{"formula": "Tm₅Ir₄Ge₁₀", "sg": "P4/mbm, #127", "xc": "DFT (r2SCAN)", "N(E_F) with SOC [per eV per atom]": 0.35}
{"formula": "ErTl₃", "sg": "Pm3̄m, #221", "xc": "DFT (r2SCAN)", "N(E_F) with SOC [per eV per atom]": 0.53}
{"formula": "La₄Au₂O", "sg": "Cmce, #64", "xc": "DFT (r2SCAN)", "N(E_F) with SOC [per eV per atom]": 0.90}
{"formula": "Ba₂Pt₄Zn₅", "sg": "Fmmm, #69", "xc": "DFT (r2SCAN)", "N(E_F) with SOC [per eV per atom]": 0.25}
{"formula": "Sc₃HgO", "sg": "Pm3̄m, #221", "xc": "DFT (r2SCAN)", "N(E_F) with SOC [per eV per atom]": 0.44}
{"formula": "Y5Sn2Bi2", "sg": "Cmce", "xc": "r2SCAN+rVV10", "N(E_F) with SOC [per eV per atom]": 0.60}
{"formula": "LaPtSiN", "sg": "P4/nmm, #129", "xc": "DFT (r2SCAN)", "N(E_F) with SOC [per eV per atom]": 0.37, "atomization energy per atom with SOC [eV/atom]": 5.97}
{"formula": "Mg₄Pd₂Sn₃", "sg": "C2/m, #12", "xc": "DFT (r2SCAN)", "N(E_F) with SOC [per eV per atom]": 0.35}